compound	symmetry	method	remark	result
FeSbO4	I41md	SCAN+rVV10	doubtful: it includes the strain energy of another functional's geometry	heat of formation -1.62 eV per atom
Ni3Ir2PtCu9	Cm	r2SCAN meta-GGA	-	net magnetic moment μ 0.21 Bohr magnetons per atom
Br₂Li₅N	Immm	PET-OMAD-S+D3(BJ) (machine-learned potential)	-	heat of formation -1.15 eV per atom
Bi₂S₂Se	R-3m	HSE06+D3(BJ)	-	theoretical direct band gap 1.229 eV